Calculated properties

* gaseous ReBr4, name: rhenium tetrabromide: binary-encounter-Bethe (BEB) theory on Hartree-Fock orbitals with an ωB97M-V threshold (remark: not checked against measurements; Hartree-Fock's electronic state may differ from DFT's) total electron-impact ionization cross section at 70 eV 19.1 Å², total electron-impact ionization cross section at 100 eV 18.1 Å², total electron-impact ionization cross section at 200 eV 13.8 Å², total electron-impact ionization cross section at 500 eV 7.89 Å², total electron-impact ionization cross section at 1000 eV 4.73 Å²
* gaseous WO2H, name: hydridodioxotungsten: binary-encounter-Bethe (BEB) theory on Hartree-Fock orbitals with an ωB97M-V threshold (remark: not checked against measurements; Hartree-Fock's electronic state may differ from DFT's) total electron-impact ionization cross section at 70 eV 6.96 Å², total electron-impact ionization cross section at 100 eV 7.06 Å², total electron-impact ionization cross section at 200 eV 5.99 Å², total electron-impact ionization cross section at 500 eV 3.72 Å², total electron-impact ionization cross section at 1000 eV 2.31 Å²
* gaseous AlCl(OSiH3), name: chloro(siloxo)aluminium: binary-encounter-Bethe (BEB) theory on Hartree-Fock orbitals with an ωB97M-V threshold (remark: not checked against measurements) total electron-impact ionization cross section at 70 eV 11.1 Å², total electron-impact ionization cross section at 100 eV 10.6 Å², total electron-impact ionization cross section at 200 eV 8.21 Å², total electron-impact ionization cross section at 500 eV 4.71 Å², total electron-impact ionization cross section at 1000 eV 2.83 Å²
* gaseous LaHCl2, name: dichlorohydridolanthanum: binary-encounter-Bethe (BEB) theory on Hartree-Fock orbitals with an ωB97M-V threshold (remark: not checked against measurements; Hartree-Fock's electronic state may differ from DFT's) total electron-impact ionization cross section at 70 eV 12.2 Å², total electron-impact ionization cross section at 100 eV 11.5 Å², total electron-impact ionization cross section at 200 eV 8.79 Å², total electron-impact ionization cross section at 500 eV 4.99 Å², total electron-impact ionization cross section at 1000 eV 2.98 Å²
* gaseous Ge(OH)(OtBu), name: (tert-butoxo)(hydroxo)germanium: binary-encounter-Bethe (BEB) theory on Hartree-Fock orbitals with an ωB97M-V threshold (remark: not checked against measurements) total electron-impact ionization cross section at 70 eV 16.2 Å², total electron-impact ionization cross section at 100 eV 16.1 Å², total electron-impact ionization cross section at 200 eV 13.0 Å², total electron-impact ionization cross section at 500 eV 7.73 Å², total electron-impact ionization cross section at 1000 eV 4.71 Å²
* gaseous GaCl(OEt), name: chloro(ethoxo)gallium: binary-encounter-Bethe (BEB) theory on Hartree-Fock orbitals with an ωB97M-V threshold (remark: not checked against measurements) total electron-impact ionization cross section at 70 eV 12.4 Å², total electron-impact ionization cross section at 100 eV 12.3 Å², total electron-impact ionization cross section at 200 eV 10.0 Å², total electron-impact ionization cross section at 500 eV 6.12 Å², total electron-impact ionization cross section at 1000 eV 3.81 Å²
* gaseous AlCl(NH2)2, name: diamidochloroaluminium: binary-encounter-Bethe (BEB) theory on Hartree-Fock orbitals with an ωB97M-V threshold (remark: not checked against measurements) total electron-impact ionization cross section at 70 eV 10.8 Å², total electron-impact ionization cross section at 100 eV 10.5 Å², total electron-impact ionization cross section at 200 eV 8.22 Å², total electron-impact ionization cross section at 500 eV 4.78 Å², total electron-impact ionization cross section at 1000 eV 2.88 Å²
* gaseous MeNHNH2, name: methylhydrazine: binary-encounter-Bethe (BEB) theory on Hartree-Fock orbitals with an ωB97M-V threshold (remark: not checked against measurements) total electron-impact ionization cross section at 70 eV 7.73 Å², total electron-impact ionization cross section at 100 eV 7.65 Å², total electron-impact ionization cross section at 200 eV 6.20 Å², total electron-impact ionization cross section at 500 eV 3.69 Å², total electron-impact ionization cross section at 1000 eV 2.25 Å²
* gaseous GaMe2(hfac), name: (hexafluoroacetylacetonato)dimethylgallium: binary-encounter-Bethe (BEB) theory on Hartree-Fock orbitals with an ωB97M-V threshold (remark: not checked against measurements) total electron-impact ionization cross section at 70 eV 21.7 Å², total electron-impact ionization cross section at 100 eV 22.8 Å², total electron-impact ionization cross section at 200 eV 20.2 Å², total electron-impact ionization cross section at 500 eV 13.1 Å², total electron-impact ionization cross section at 1000 eV 8.28 Å²
* gaseous Se(NH2)(NEtMe), name: amido(ethylmethylamido)selenium: binary-encounter-Bethe (BEB) theory on Hartree-Fock orbitals with an ωB97M-V threshold (remark: not checked against measurements) total electron-impact ionization cross section at 70 eV 16.9 Å², total electron-impact ionization cross section at 100 eV 16.4 Å², total electron-impact ionization cross section at 200 eV 12.9 Å², total electron-impact ionization cross section at 500 eV 7.49 Å², total electron-impact ionization cross section at 1000 eV 4.53 Å²
* gaseous WH2Cl3, name: trichlorodihydridotungsten: binary-encounter-Bethe (BEB) theory on Hartree-Fock orbitals with an ωB97M-V threshold (remark: not checked against measurements; Hartree-Fock's electronic state may differ from DFT's; a structure keeps a stray imaginary mode) total electron-impact ionization cross section at 70 eV 14.1 Å², total electron-impact ionization cross section at 100 eV 13.6 Å², total electron-impact ionization cross section at 200 eV 10.7 Å², total electron-impact ionization cross section at 500 eV 6.19 Å², total electron-impact ionization cross section at 1000 eV 3.73 Å²
* gaseous CHCl, name: chloromethylene: binary-encounter-Bethe (BEB) theory on Hartree-Fock orbitals with an ωB97M-V threshold (remark: not checked against measurements; a ground state's spin is unsure) total electron-impact ionization cross section at 70 eV 5.48 Å², total electron-impact ionization cross section at 100 eV 5.29 Å², total electron-impact ionization cross section at 200 eV 4.13 Å², total electron-impact ionization cross section at 500 eV 2.38 Å², total electron-impact ionization cross section at 1000 eV 1.43 Å²
* gaseous OsH3, name: osmium trihydride: binary-encounter-Bethe (BEB) theory on Hartree-Fock orbitals with an ωB97M-V threshold (remark: not checked against measurements; Hartree-Fock's electronic state may differ from DFT's) total electron-impact ionization cross section at 70 eV 7.81 Å², total electron-impact ionization cross section at 100 eV 7.46 Å², total electron-impact ionization cross section at 200 eV 5.83 Å², total electron-impact ionization cross section at 500 eV 3.40 Å², total electron-impact ionization cross section at 1000 eV 2.06 Å²
* gaseous Ta(NtBu)Cl3, name: (tert-butylimido)trichlorotantalum: binary-encounter-Bethe (BEB) theory on Hartree-Fock orbitals with an ωB97M-V threshold (remark: not checked against measurements; Hartree-Fock's electronic state may differ from DFT's) total electron-impact ionization cross section at 70 eV 24.8 Å², total electron-impact ionization cross section at 100 eV 24.2 Å², total electron-impact ionization cross section at 200 eV 19.1 Å², total electron-impact ionization cross section at 500 eV 11.2 Å², total electron-impact ionization cross section at 1000 eV 6.77 Å²
* gaseous Se(vinyl)2, name: divinylselenium: binary-encounter-Bethe (BEB) theory on Hartree-Fock orbitals with an ωB97M-V threshold (remark: not checked against measurements) total electron-impact ionization cross section at 70 eV 13.7 Å², total electron-impact ionization cross section at 100 eV 13.0 Å², total electron-impact ionization cross section at 200 eV 10.0 Å², total electron-impact ionization cross section at 500 eV 5.76 Å², total electron-impact ionization cross section at 1000 eV 3.46 Å²
* gaseous Co(CO)(NO)(PF3), name: carbonyl(nitrosyl)(trifluorophosphine)cobalt: binary-encounter-Bethe (BEB) theory on Hartree-Fock orbitals with an ωB97M-V threshold (remark: not checked against measurements; its ionization threshold is unsure; Hartree-Fock's electronic state may differ from DFT's; spin-contaminated) total electron-impact ionization cross section at 70 eV 11.6 Å², total electron-impact ionization cross section at 100 eV 12.5 Å², total electron-impact ionization cross section at 200 eV 11.6 Å², total electron-impact ionization cross section at 500 eV 7.79 Å², total electron-impact ionization cross section at 1000 eV 5.00 Å²
* gaseous TeF2, name: tellurium difluoride: binary-encounter-Bethe (BEB) theory on Hartree-Fock orbitals with an ωB97M-V threshold (remark: not checked against measurements) total electron-impact ionization cross section at 70 eV 5.87 Å², total electron-impact ionization cross section at 100 eV 5.90 Å², total electron-impact ionization cross section at 200 eV 4.97 Å², total electron-impact ionization cross section at 500 eV 3.09 Å², total electron-impact ionization cross section at 1000 eV 1.92 Å²
* gaseous SeH(SiMe3), name: hydrido(trimethylsilyl)selenium: binary-encounter-Bethe (BEB) theory on Hartree-Fock orbitals with an ωB97M-V threshold (remark: not checked against measurements) total electron-impact ionization cross section at 70 eV 16.5 Å², total electron-impact ionization cross section at 100 eV 15.6 Å², total electron-impact ionization cross section at 200 eV 11.9 Å², total electron-impact ionization cross section at 500 eV 6.76 Å², total electron-impact ionization cross section at 1000 eV 4.04 Å²
* gaseous GeH3I, name: iodogermane: binary-encounter-Bethe (BEB) theory on Hartree-Fock orbitals with an ωB97M-V threshold (remark: not checked against measurements) total electron-impact ionization cross section at 70 eV 10.1 Å², total electron-impact ionization cross section at 100 eV 9.15 Å², total electron-impact ionization cross section at 200 eV 6.59 Å², total electron-impact ionization cross section at 500 eV 3.58 Å², total electron-impact ionization cross section at 1000 eV 2.10 Å²
* gaseous SiH3(SiMe3), name: (trimethylsilyl)silane: binary-encounter-Bethe (BEB) theory on Hartree-Fock orbitals with an ωB97M-V threshold (remark: not checked against measurements) total electron-impact ionization cross section at 70 eV 16.4 Å², total electron-impact ionization cross section at 100 eV 15.6 Å², total electron-impact ionization cross section at 200 eV 11.9 Å², total electron-impact ionization cross section at 500 eV 6.75 Å², total electron-impact ionization cross section at 1000 eV 4.04 Å²
* gaseous NbOCl2, name: dichlorooxoniobium: binary-encounter-Bethe (BEB) theory on Hartree-Fock orbitals with an ωB97M-V threshold (remark: not checked against measurements; Hartree-Fock's electronic state may differ from DFT's) total electron-impact ionization cross section at 70 eV 10.9 Å², total electron-impact ionization cross section at 100 eV 10.8 Å², total electron-impact ionization cross section at 200 eV 8.70 Å², total electron-impact ionization cross section at 500 eV 5.18 Å², total electron-impact ionization cross section at 1000 eV 3.15 Å²
* gaseous TiCpF3, name: (cyclopentadienyl)trifluorotitanium: binary-encounter-Bethe (BEB) theory on Hartree-Fock orbitals with an ωB97M-V threshold (remark: not checked against measurements; Hartree-Fock's electronic state may differ from DFT's) total electron-impact ionization cross section at 70 eV 14.5 Å², total electron-impact ionization cross section at 100 eV 14.9 Å², total electron-impact ionization cross section at 200 eV 12.8 Å², total electron-impact ionization cross section at 500 eV 8.02 Å², total electron-impact ionization cross section at 1000 eV 5.01 Å²
* gaseous SnMe2(NH2)2, name: diamidodimethyltin: binary-encounter-Bethe (BEB) theory on Hartree-Fock orbitals with an ωB97M-V threshold (remark: not checked against measurements) total electron-impact ionization cross section at 70 eV 14.9 Å², total electron-impact ionization cross section at 100 eV 14.4 Å², total electron-impact ionization cross section at 200 eV 11.3 Å², total electron-impact ionization cross section at 500 eV 6.54 Å², total electron-impact ionization cross section at 1000 eV 3.94 Å²
* gaseous AlI3, name: aluminium triiodide: binary-encounter-Bethe (BEB) theory on Hartree-Fock orbitals with an ωB97M-V threshold (remark: not checked against measurements) total electron-impact ionization cross section at 70 eV 17.5 Å², total electron-impact ionization cross section at 100 eV 15.9 Å², total electron-impact ionization cross section at 200 eV 11.4 Å², total electron-impact ionization cross section at 500 eV 6.19 Å², total electron-impact ionization cross section at 1000 eV 3.63 Å²